Calculated properties

r2SCAN meta-GGA gives the (0001) facet of V6Au2Al2C3 (P-3m1) an electron work function of 4.60 eV.
r2SCAN meta-GGA predicts that the (001) facet of HfPt2 (I4/mmm) has an electron work function of 4.79 eV.
r²SCAN+rVV10 predicts that ZrSiSb (P4/nmm) has a heat of formation of -0.66 eV atom⁻¹.
r2SCAN meta-GGA predicts that Nd2NiPd (Pnma) has a mean atomic volume of 23.1 Å³/atom.